formula, case, functional, remark, ⁶⁷Zn quadrupole coupling C_Q (eQV_zz/h) [MHz], asymmetry parameter η of the electric field gradient tensor
InGaZnO4 quenched into the amorphous state at 3 K ps⁻¹, "Zn atom (bonded to 4 O at 1.90 to 2.11 Å), defect-free, melt-quenched sample 1", DFT (r2SCAN), such values missed their lab check; a learned potential made the glass, 25.4, 0.66